Calculated properties

* tetragonal TiNb₄MoSn₂ (No. 115): anisotropic Eliashberg theory in PBEsol superconducting critical temperature Tc (anisotropic Migdal–Eliashberg) 20.9 K
* monoclinic TiMo₄N₃ (No. 11): anisotropic Eliashberg theory in PBEsol superconducting critical temperature Tc (anisotropic Migdal–Eliashberg) 9.5 K
* tetragonal ZrNbN (No. 129): anisotropic Eliashberg theory in PBEsol superconducting critical temperature Tc (anisotropic Migdal–Eliashberg) 6.0 K
* rhombohedral CaNbN₂ (No. 166): anisotropic Eliashberg theory in PBEsol superconducting critical temperature Tc (anisotropic Migdal–Eliashberg) 19.7 K
* rhombohedral Sc₂VMoC₄ (No. 166): anisotropic Eliashberg theory in PBEsol superconducting critical temperature Tc (anisotropic Migdal–Eliashberg) 1.7 K
* tetragonal Y₄Se₃S (No. 139): anisotropic Eliashberg theory in PBEsol superconducting critical temperature Tc (anisotropic Migdal–Eliashberg) 4.3 K
* trigonal Na₂LiMgB₆C₆ (No. 149): anisotropic Eliashberg theory in PBEsol superconducting critical temperature Tc (anisotropic Migdal–Eliashberg) 33.2 K